- an isolated pair of neutral Na and Ca atoms, lowest electronic state found, spin-unrestricted: scalar-relativistic r²SCAN net number of unpaired spins (2.8 Å apart) 1, net number of unpaired spins (3 Å apart) 1, net number of unpaired spins (3.25 Å apart) 1
- an isolated pair of neutral P and Mo atoms, lowest electronic state found, spin-unrestricted: scalar-relativistic r²SCAN net number of unpaired spins (0.5 Å apart) 1, net number of unpaired spins (0.6 Å apart) 1, net number of unpaired spins (0.7 Å apart) 1, net number of unpaired spins (0.8 Å apart) 1, net number of unpaired spins (0.9 Å apart) 1, net number of unpaired spins (1 Å apart) 1